Computed values

Formula  Symmetry  System  Functional  net spin moment [μB per atom]
cobalt(III) selenide (Co2Se3)  -  film, in (0001) orientation,, thickness ~10 Å, Fe replacing the outermost Co atoms  OFR2  0.11
CaNd2Ni4Ga2  #12  -  r²SCAN+SOC  0.74
Ag4CuNi4  #12  -  DFT-PBEsol  0.17
MnFe2Ni2  #166  (0001) surface plane, 8.0 Å thick film  r²SCAN+rVV10  2.27